Simulation summary

With r²SCAN+rVV10, we obtain for Gd2YO3ClF2 [#164] a largest atomic moment of 6.86 μB, a magnetisation of 0.00 T and a lead of parallel spins over the best other order of -2 meV per magnetic atom.
With the study of a defect (r²SCAN, against HSE06's band edges, with one trapped carrier's self-interaction removed), we obtain for interstitial F in Mg3ZnO4 [I4/mmm] a defect's formation energy in mid-gap, under the growth that favours it of 4.62 eV and a mid-gap cost of interstitial F from its element of 1.29 eV.
With r2SCAN, we obtain for Ta3Co3GaSiAs (011) [#21] (NM calculation) a surface energy of 2.78 J/m2.
Calculations on Ca4PdSe3 [#166] with r²SCAN+rVV10 yield a shear modulus of 32 GPa and a Young's modulus of 80 GPa.
Calculations on MoRuBi4 [#18] with r²SCAN+rVV10 yield a largest atomic moment of 1.50 μB, a magnetisation of 0.00 T, a size of the spin polarisation at Fermi level of 0.00 % and a lead of parallel spins over the best other order of -26.6 meV per magnetic atom.
With r2SCAN, we obtain for Y2AlC (10-10) [#194] a surface energy of 0.66 J/m2.
Calculations on the (321) surface of Au [Im-3m] with r2SCAN yield a work function of 5.11 eV. When Au (Fm-3m) is measured, the work function is 5.31 eV (photoelectric).
With r2SCAN, we obtain for Pd2CuAg [P4/mmm] a density of 10.89 g/cm³, an energy above competing phases of 14 meV/atom, a cohesive energy of 3.82 eV/atom and a states at Fermi level of 0.45 per eV per atom.
With r2SCAN, we obtain for Th3MnSi5 [#74] a magnetic moment of 0.00 μB/atom.
Calculations on YTiNb2S6 [#182] with r2SCAN yield a density of 4.24 g/cm³, an energy above competing phases of 57 meV/atom, a cohesive energy of 5.60 eV/atom and a states at Fermi level of 0.39 per eV per atom.
With r2SCAN, we obtain for CaTaN2 [#227] a magnetic moment of 0.00 μB/atom.
With DD-RSH-CAM with spin-orbit coupling, we obtain for Li5Ag4AuSc6In4O20 [#12] a calculated band gap of 4.06 eV.